Pt2PdNiSi4 (space group Pm) / revPBE / average volume per atom: 14.8 Å3/atom
WO3 (space group Pm-3m), +1% biaxial strain in the (001) plane, other dimensions held / r2SCAN meta-GGA / calculated direct gap E_g,dir: 1.968 eV; vs experiment: unstrained WO3 (P21/c): smallest direct gap 3.5 eV (direct optical gap, photoelectrochemical)
TaV4WC6 (space group P-6), +0.8% biaxial strain in the (0001) plane / DFT (PBEsol) / electronic DOS in a window of about ±0.4 eV centered on the Fermi energy: 0.851 states/eV per atom / E(ε) − E(0): 2.201 meV atom⁻¹ / avg. in-plane stress (+ = tension): 4.849 GPa
BaBrI (space group F-43m), at 8 GPa / MACE-MPA-0+D3(BJ) (machine-learned potential) / minimum optical phonon frequency ω_min at the Γ point (imaginary modes negative): 123.6 cm-1